First-principles data

GGA-PBEsol run on antifluorite Rb2O finished: a = 6.701 Å, crystal density = 4.127 g/cm^3, average nearest-neighbor distance = 2.902 Å, mean Rb–neighbor distance (4 nearest neighbors) = 2.902 Å; vs measured: a = 6.76 Å (anti-fluorite, 298 K), density 4 g/cm³
HSE06@PBE run on chalcopyrite MgSiN2 (110) surface, 6.5 Å film finished: valence band maximum below the vacuum level = 6.16 eV
r²SCAN run on Y2O3 (space group Pccn), (010) surface, 18.2 Å film finished: valence band maximum below the vacuum level = 3.94 eV
PET-MAD-S 1.6 (machine-learned potential) run on monoclinic NaLiSn4As4 (space group P2/m) finished: aggregate shear-wave velocity VS = 1.870 km s⁻¹, elastic-constant Debye temperature TD = 213.2 K
spline MEAM (force field) run on hcp Ti (11-20) surface, 7.2 Å film finished: specific surface energy = 1.69 J/m^2; vs measured: Ti (P63/mmc): mean surface energy 1.7 J/m²
GGA-PBEsol run on wurtzite GaAs (space group P63mc), (11-20) surface, 8.0 Å film finished: electron affinity (EA) = 3.85 eV; vs measured: GaAs (cubic, F-43m): electron affinity 4.07 eV
r²SCAN run on rhombohedral RuCuAl4 (11-20) surface (space group R-3m), 6.1 Å film finished: specific surface energy = 1.49 J/m^2
GGA-PBE run on LaCu2Si2 (space group I4/mmm), Co substituting for Cu, 1 in 10 finished: DOS near EF (about ±0.4 eV) = 0.367 states/eV per atom